compound  symmetry  case  method  remark  result
CoSb2-type iridium dinitride  -  under uniaxial strain of -0.75% in the [100] direction  HSE06  -  longest distance from N to its first shell of neighbours 1.414 Å; mean transverse strain 0.126 %
GaIn3O12Sc4  P-1, triclinic  -  PBEsol  -  theoretical band gap 3.08 eV
AlCY3  Pm-3m, cubic  -  PET-OMAD-S (machine-learned potential)  without LO-TO splitting  highest zone-center phonon 346 cm-1
BaCuAuF6  C2  -  r2SCAN  -  lowest optical phonon at the zone centre (negative if imaginary) 59.06 cm⁻¹